Computed values

DFT-r2SCAN gives the (31-2) surface of Cu2Au5 in C2/c a surface energy per unit area of 1.00 J m⁻².
DFT-HSE06 gives Rh2Mo3O12 in R-3 a calculated direct gap E_g^dir of 3.12 eV.
r²SCAN+rVV10 gives Cs₁₀LiBiCu₄Nb₄Te₂₀ in C2, No. 5 a formation energy from the elements of -0.80 eV/atom.
r²SCAN+U predicts that yttrium chromium oxide (YCrO₃) in Pnma, No. 62 has a maximum on-site magnetic moment of 2.38 μ_B, a net magnetization of 0.00 T and a FM stabilisation energy against the most favourable competing order of -25 meV per magnetic atom. Experiment gives YCrO3 (Pnma) an ordered moment of 2.96 μB (for Cr, 4.2 K).
DFT-HSE06 predicts that KMg2PTe in C2/m has a calculated energy gap of 2.80 eV.
DFT-HSE06 gives Si₁₂AsN₁₅ in P3, No. 143 a calculated direct gap E_g^dir of 4.91 eV, a calculated E_gap with SO coupling of 4.89 eV, a calculated density of 3.42 g/cm^3 and an energy above the lowest-energy combination of other phases of 97 meV per atom.
DFT-r2SCAN predicts that hafnium silver mercury nitride (Hf₄AgHg₂N₂) in P2/m, No. 10 has a bulk modulus B of 144 GPa.
r²SCAN+rVV10 gives the (001) surface of RbK₂NaMg₆Sn₂O₁₂ in C2/m, No. 12 an E_vac − E_VBM (semilocal DFT) of 1.31 eV and an electron affinity χ from a semilocal functional of -2.75 eV.
DFT-r2SCAN predicts that the (001) surface of calcium rhodium silicide (CaRh₂Si₂) in I4/mmm, No. 139 has a vacuum work function of 2.42 eV.
DFT-r2SCAN predicts that the (111) surface of tetragonal SiS₂ has a surface energy per unit area of 0.70 J m⁻².
r²SCAN+D4 predicts that Te₄O₉ in R-3, No. 148 has a net magnetization of 0.00 μB per atom.
DFT-r2SCAN predicts that the (211) surface of platinum indium nitride (Pt₃InN) in Pm-3m, No. 221 (remark: perhaps lowered by a distortion) has a surface energy per unit area of 0.17 J m⁻².
DFT-r2SCAN predicts that Sr3(AsO4)2 in R-3m has a bulk modulus B of 92 GPa.
DFT-r2SCAN predicts that BaPtSi in Cmce has a surface energy of the most stable facet and termination of 0.53 J m⁻² and a work function of the most stable termination of the lowest-energy surface of 1.11 eV.
DFT-r2SCAN predicts that barium calcium vanadium oxide (Ba₆Ca₄V₆O₂₅) in P-3, No. 147 has a calculated density of 4.35 g/cm^3, an energy above the lowest-energy combination of other phases of 37 meV per atom and a cohesive energy per atom of 6.02 eV/atom.
r²SCANh gives Ag₄Mg₃TeO₈ in R-3m, No. 166 a formation energy from the elements of -1.50 eV/atom.
r²SCAN+rVV10 gives the (10-17) surface of Li₂BaMg₂GeTe₂ in R-3m, No. 166 a surface energy per unit area of 0.55 J m⁻².
HSE06+MBD-FI (on r²SCAN+rVV10's structures) predicts that cesium hydride (Cs₅H₄) in P-3m1, No. 164 (scheme: MBD-FI, parts: layers) (remark: unreliable with an alkali metal) has an interlayer binding energy (HSE06+MBD-FI) of 69.1 meV Å⁻².
r²SCAN+rVV10 gives GdAg8Hg15BeB7Se32 in P-4 an atomic volume of 23.9 Å3/atom.
r²SCAN+U gives copper vanadium oxide (Cu₃VO₄) in P-1, No. 2 a net magnetization of 0.00 μB per atom.
r²SCAN+rVV10 predicts that GdSc₃₀NbTe₁₆S₃₂ in P1, No. 1 has a calculated density of 3.89 g/cm^3, an energy above the lowest-energy combination of other phases of 46 meV per atom and a cohesive energy per atom of 5.34 eV/atom.
DFT-r2SCAN gives zirconium carbide (Zr₅C₄) in C2/m, No. 12 a bulk modulus B of 184 GPa.
r²SCAN+rVV10 gives the (10-10) surface of D019 Mg₀.₂₅Cd₀.₇₅ a surface energy per unit area of 0.73 J m⁻².
DFT-HSE06 gives Ba₇Sr₁₆MgFe₁₆N₃₂ in P1, No. 1 a calculated energy gap of 1.85 eV.